DFT results

[DD-PBE0 on HSE06 geometries] monoclinic ZrO2 in P21/c, interstitial H next to interstitial H, charge +1, spin 1/2, about C1 symmetry, nucleus: Zr with 7 O at 2.13 to 2.25 Å and 1 H at 2.39 Å, with the most spin (remark: hardly checked against measurements for such a metal; this charge is never the stable one; the orbital term is left out, and may be large; the isotropic part lacks core polarization): anisotropic component (A∥ − A_iso)/2 of the ⁹¹Zr hyperfine tensor = -10.5 MHz
[PBEsol on HSE06 geometries] ZrHfO4 in Pc, monoclinic, V_Zr, polar orthorhombic phase, Hf and Zr in alternate (001) planes, charge -3, spin 1/2, about C1 symmetry, nucleus: Zr with 7 O at 2.01 to 2.28 Å, 2.13 Å from the atom with the most spin (remark: this charge is never the stable one; the isotropic part lacks core polarization): anisotropic component (A∥ − A_iso)/2 of the ⁹¹Zr hyperfine tensor = -1.59 MHz